[r2SCAN-L] In3Ga3STe5, neutral Te-on-S antisite in a sheet, 60-atom cell: computed width of the largest electronic gap close to E_F = 1.450 eV, computed E_LUMO − E_HOMO = 1.450 eV
[hybrid DFT (HSE06)] K2CdPbO4 [P2/m]: computed E_LUMO − E_HOMO = 2.143 eV
[DFT (LDA)] InGaTe [P3m1], (11-20) surface plane, 10.4 Å thick: DOS within ~0.2 eV of E_F = 0.294 states/eV per atom
[hybrid DFT (HSE06)] Fr4ClBr3 [Pm-3m], Te on the Br site (Te_Br), site fraction 1/12 (remark: doubtful): maximum site-projected spin moment = 0.810 μB
[rVV10+SOC] MnAsSe4 [C2/m]: magnetization M = 0.39 μB per atom
[r2SCAN+D3(BJ)] gurimite (barium orthovanadate), Te on the vanadium site (Te_V), 25% Te doping (remark: doubtful): total spin moment m_s of the cell = 0.200 μB, maximum site-projected spin moment = 0.055 μB
[WC] Al5N4As [Cm], Sn on the Al site (Sn_Al) (next to 4 N), site fraction 1/15 (remark: doubtful: it includes the strain energy of another functional's geometry): ΔE_sub = 4.36 eV
[r2SCAN+rVV10] Na2MnSnSe4 [I-4], neutral Sn monovacancy (V_Sn), supercell size: 32 atoms, reference: pure elements (remark: doubtful: it includes the strain energy of another functional's geometry): energy of formation = 4.49 eV
[hybrid DFT (HSE06)] SbTe [P-3m1]: computed E_LUMO − E_HOMO = 0.054 eV
[r2SCAN+SOC] PdAuBi4 [P21/c], (001) surface plane, 10.2 Å thick: DOS within ~0.2 eV of E_F = 0.410 states/eV per atom
[hybrid DFT (HSE06)] MoNiB2 [Pnma], neutral Ni vacancy, 32-atom cell: DOS within ~0.4 eV of E_F = 0.206 states/eV per atom
[hybrid DFT (HSE06)] Ba2Sr3Ga5Sn [P-6m2], In on the Sn site (In_Sn), site fraction 1/4 (remark: doubtful): DOS within ~0.4 eV of E_F = 0.303 states/eV per atom